First-principles data

1. U5IrSb3 (P63/mcm): PBE volume 24.8 Å³ per atom
2. CsNaCoI<sub>4</sub> (P2<sub>1</sub>, monoclinic): r²SCAN+rVV10 volume 39.8 Å³ per atom